crystal	space group	functional	remark	formation energy [eV/atom]
InNi₆Sb	P-6m2, #187	DFT-LDA	-	-0.18
Li₂RbF₃	I4/mmm, #139	RPA@r2SCAN	doubtful: it includes the strain energy of another functional's geometry	-3.05
Zn₃Be₂SSe₄	R3m, #160	SevenNet-0 (machine-learned potential)	-	-0.74
TiAg₃LiSe₃S	R3m, #160	r²SCAN	-	-0.74
ordered Zr₂Ge₀.₅Si₀.₅	I422, #97	PET-MAD-S 1.6 (machine-learned potential)	-	-0.82
W2AlC	P63/mmc	PET-OMat-S (machine-learned potential)	-	-0.01
AlTlMn₄	Cmmm, #65	r²SCAN	doubtful: the reference from which the result counts may be unsound	0.54
AlCuIrHf	F-43m, #216	GGA-PBEsol	-	-0.64
CaSrNH	R3m, #160	r²SCAN	-	-0.85
Sn₃Ti₂S₄Se₆	P3m1, #156	r2SCAN+rVV10	-	-0.84
InVZr₂	P4/mmm, #123	HSE	-	-0.14
AlNaCs₂Br₅F	I4mm, #107	GGA-PBEsol	-	-1.90
LuMg₂As₂	P-3m1, #164	SOGGA	-	-0.76
CuSn2Sb	R3m	GGA-PBEsol	-	0.08
Cu3Ti	Fm-3m	HSE	doubtful: it includes the strain energy of another functional's geometry	0.02
Ti2HfRh3	P4/mmm	HSE	-	-0.96
Ti2RuSi2	Immm	PET-OMat-S (machine-learned potential)	-	-0.72
Pd₅YSi	P4/mmm, #123	r²SCAN	-	-0.85
ordered HgSe₀.₂Te₀.₈	I-4, #82	DFT-LDA	-	-0.15
ordered PbSnS₁.₅Se₀.₅	R3m, #160	HSE	-	-0.46
RuNbAs	F-43m, #216	PET-OMat-S+D3(BJ) (machine-learned potential)	-	-0.42
AlCo₃Ti₂	P4/mmm, #123	MS-PBEl	-	-0.59
Cu4HgO5	I4/m	GGA-PBEsol	-	-0.35
In₃YO₆	R3, #146	DFT-LDA	doubtful: it includes the strain energy of another functional's geometry	-2.37